DFT results

Q: What does DD-PBE0 on HSE06 geometries give for a nearest-neighbor C<sub>Ge</sub>–Bi<sub>Ge</sub> pair in diamond-cubic germanium (experimental lattice constants, 0 charge state, S = 1/2, approximate C_3v symmetry)?
A: The net spin on all the Bi atoms is 0.06 electrons, the net spin on all the C atoms is 0.29 electrons and the net spin on all the Ge atoms is 0.65 electrons.